Calculated properties

Formula; Space group; System; Method; Polycrystalline shear modulus in the Voigt-Reuss-Hill approximation [GPa]; Hill-averaged Young's modulus [GPa]; Maximum phonon frequency at Γ (simulation cell) [cm-1]
Nb6IrAu; Pm-3; 1 + 1 superlattice; PET-MAD-S 1.6 (machine-learned potential); 37.76; 105.3; 277.7